{"formula": "monoclinic GeMnSe4", "sg": "C2/m", "xc": "DFT (r2SCAN)", "density of states within about 0.2 eV of the Fermi level [states/eV per atom]": 0.217, "spin polarisation near the Fermi level [%]": 18.26, "largest spin moment on one atom [μB]": 3.261}